DFT results

[DFT-PBE] Co2PAs (Pmc21), -1.2% biaxial strain in the (001) plane: D(E) averaged from about 0.2 eV below to about 0.2 eV above EF = 0.507 states/eV per atom
[DFT-PBE] ordered Hf₀.₇₅Zr₀.₂₅O₂ (Amm2, No. 38), +1.5% (001) biaxial strain, out-of-plane dimension fixed: average nearest-neighbour interatomic distance = 2.079 Å, shortest O nearest-neighbour distance = 2.074 Å, first-shell O bond distance (max.) = 2.092 Å
[PBE+D3(BJ)] ordered Sb₂S₀.₅Te₂.₅ (Pm, No. 6), uniaxial [001] strain of -3%: first-shell Te bond distance (max.) = 3.210 Å
[DFT-PBE] ordered Cd₀.₅Hg₀.₅Se (P3m1, No. 156), uniaxial [11̄00] strain of -2.4%: average Poisson strain = 0.847 %
[DFT-PBE] SrAl₂Si₂ (P3̄m1, No. 164), under biaxial strain of +3% in the (0001) plane: D(E) averaged from about 0.2 eV below to about 0.2 eV above EF = 0.172 states/eV per atom, total energy per atom referenced to zero strain = 16.85 meV per atom, half-trace of the in-plane stress tensor (compression negative) = 3.716 GPa
[DFT-PBEsol] LaBiTi2O6 (P4/mmm), at 8 GPa: D(E) averaged from about 0.2 eV below to about 0.2 eV above EF = 0.565 states/eV per atom
[DFT-PBEsol] Ta₂NbW₂C₅ (R3̄m, No. 166): V/N = 10.7 Å3/atom
[DFT-PBE] MoPb₂ (P6₂22, No. 180) (remark: doubtful): Hill-averaged shear modulus GH = 39.29 GPa, Young's modulus E in the Hill approximation = 102.9 GPa, C11 = 125.8 GPa, C12 = 56.54 GPa, C13 = 67.95 GPa, C33 = 190.3 GPa
[DFT-PBEsol] In₅B₂N₇ (R3m, No. 160): V/N = 12.7 Å3/atom
[rev-vdW-DF2] Li₂Au (R3m, No. 160): D(E) averaged from about 0.2 eV below to about 0.2 eV above EF = 0.349 states/eV per atom, mean magnitude of the group velocity on the Fermi surface = 8.743 10⁵ m/s
[DFT-PBE] Cu3Au-type SnPt₃: lowest zone-centre optic mode frequency (negative when imaginary) = 83.48 1/cm
[DFT-PBEsol] Ba₂S₃ (I4₁md, No. 109): average electron effective mass = 0.64 mₑ